AgCu [P21/m], (001) surface, 6.0 Å film by GAM => calculated band gap 0.00 eV
ScIn2CrS6 [R3, #146], neutral lithium interstitial defect, supercell size: 40 atoms, reference: pure elements by MS-PBEl (remark: doubtful: it includes the strain energy of another functional's geometry) => defect formation energy -0.94 eV